First-principles data

DFT-PBEsol run on VSnSe₄, nanosheet, -1% in-plane uniaxial strain perpendicular to the shortest lattice vector (remark: doubtful) finished: net magnetic moment μ = 0.11 μB/atom
DFT-PBE run on V2O2ClBr, sheet, +1.6% biaxial strain in its plane finished: net magnetic moment μ = 0.67 μB/atom